AlEt3 adsorbed on amorphous SiO2 with 4.1 Si-CH3 per nm² (adsorbed as the whole molecule, 0.69 per square nanometre) was studied in r²SCAN+rVV10 (remark: not checked against measurements; one small patch, and a learned potential made the glass; counts from the monomer, though the vapour can be largely dimers; at best metastable, as a reacted form is lower in r2SCAN+rVV10), where its adsorption energy E_ads (negative = exothermic) equals -0.99 eV.